Na2La2Zr3O10 in I4/mmm
functional: DFT-PBEsol
E_form: -3.10 eV/atom

TiWRu2 in Pmma
functional: DFT-PBE
density of states N(E) averaged over approximately E_F ± 0.2 eV: 0.603 states/eV per atom

tetragonal Mn2Sb in P4/nmm, -1.5% uniaxial strain along [001]
functional: DFT-PBEsol
density of states N(E) averaged over approximately E_F ± 0.4 eV: 0.918 states/eV per atom
max. atomic spin moment m_s: 3.263 μ_B
measured: unstrained Mn2Sb (Cu2Sb type, P4/nmm): ordered moment = 2.1 μB (for Mn, Mn1 site, antiparallel to Mn2)

tetragonal MgAlLuO4 in I4mm
functional: DFT-PBEsol
E_form: -2.56 eV/atom

1T-SnSe2 in P-3m1, +3% uniaxial strain along [1-100], other dimensions held
functional: PBE+D3(BJ)
lowest optical-branch frequency at the BZ center (negative for an imaginary mode): 120.2 1/cm

monoclinic WO3 in P2_1/c, +4.5% biaxial strain in the (001) plane
functional: DFT-PBE
remark: doubtful
harmonic mean of the directional hole effective masses: 1.619 m_e

Pb2HfTiO6 in Pmm2, +0.8% biaxial strain in the (001) plane
functional: DFT-PBEsol
calculated E_g (direct): 2.369 eV

tetragonal PNbS4 in I-4, -2% biaxial strain in the (001) plane
functional: DFT-PBE
volume: 26.9 Å3/atom

trigonal Ga6Al2P7As in P3m1
functional: rSCAN
electron band mass: 0.30 m_e

rhombohedral Ru4GeSi3 in R3, -3% biaxial strain in the (0001) plane
functional: DFT (r2SCAN)
remark: doubtful: the gap is so narrow that the bands may be crossed or inverted
calculated VBM–CBM gap: 0.14 eV

As2S3, nanosheet, -1% uniaxial strain in its plane, at right angles to a shortest lattice vector
functional: HSE06@PBE
calculated E_g (direct): 3.175 eV

monoclinic FeOsBi2I2 in P2/m, -1.5% biaxial strain in the (100) plane
functional: DFT-PBEsol
net spin moment: 0.07 Bohr magnetons per atom

tetragonal TaTiN2 in P4/mmm, +0.8% biaxial strain in the (001) plane
functional: DFT (r2SCAN)
volume: 10.3 Å3/atom

tetragonal HfTiO4 in P-4m2, at 12 GPa
functional: DFT (r2SCAN)
calculated E_g (direct): 2.923 eV

monoclinic Zr2Ti2NbN5 in C2/m, -3% biaxial strain in the (001) plane
functional: rev-vdW-DF2
calculated VBM–CBM gap: 0.00 eV

trigonal CdAl2HfO6 in P-3m1, -1.5% biaxial strain in the (0001) plane
functional: DFT-PBE
out-of-plane strain ε_⊥ for the (0001) orientation: 1.567 %